DFT results

NaNCO in Cmcm by r2SCAN+rVV10 => formation energy per atom -0.27 eV per atom
Mg4SnO5 in I4 by vdW-DF-cx => calculated band gap 2.52 eV